Calculated properties

Crystal; Symmetry; Case; Functional; Remark; ¹³⁹La Fermi contact hyperfine coupling [MHz]; Anisotropic HF constant b of ¹³⁹La (defined by A∥ = a + 2b) [MHz]
hexagonal lanthana; P-3m1, #164; substitutional Ni impurity at the La site (Ni_La), charge -1, spin 1, about C3v symmetry, nucleus: La with 7 O at 2.33 to 2.80 Å, 3.32 Å from the atom with the most spin, mean of 3 alike; r2SCAN on HSE06 geometries; "hardly checked against measurements for such a metal; the isotropic part lacks core polarization"; -1.66; 0.21